First-principles data

At the transition-state theory on r2SCAN+rVV10 (no better than guessing on published processes) level, the initial uptake of MoF6 with no inhibitor on Ge(100)-(2×1), with one H on each dimer atom versus amorphous Si3N4 with 4.3 NH2 and 4.3 NH per nm² (precursor at 10 Pa) (remark: this method missed its lab check on sticking probabilities; first steps on ideal surfaces, not a film's selectivity; one patch of a glass that a learned potential made; the limits are for a further step that takes 1 s or no time; the slab has a lower form; this approach missed its lab check on selectivity; uptake on H-terminated Ge may be too low) shows a lower bound on log10 of the uptake rate on hydrogen-terminated germanium relative to Si₃N₄ at 250 °C of -12.0, a lower bound on log10 of the uptake rate on hydrogen-terminated germanium relative to Si₃N₄ at 400 °C of -9.2, a lower bound on log10 of the uptake rate on hydrogen-terminated germanium relative to Si₃N₄ at 550 °C of -7.2, an upper limit of log10 selectivity (ratio of uptake rates) for H-terminated Ge over Si₃N₄ at 250 °C of -7.5, an upper limit of log10 selectivity (ratio of uptake rates) for H-terminated Ge over Si₃N₄ at 400 °C of -5.7 and an upper limit of log10 selectivity (ratio of uptake rates) for H-terminated Ge over Si₃N₄ at 550 °C of -4.4.